Simulation summary

crystal, space group, case, theory, computed bandgap [eV]
GaBNP, #187, +1% biaxial strain in the (0001) plane, HSE06@PBE, 1.38
Sc2InN3, #71, -1% uniaxial strain along [010], DFT-LDA, 1.00
WMoS2Te2, Cm, +0.75% biaxial strain in the (100) plane, GW (G0W0 from PBEsol), 1.03
CuSnO2, -, "sheet, +1% uniaxial strain along a shortest lattice vector", PBE+D3(BJ)+U, 0.00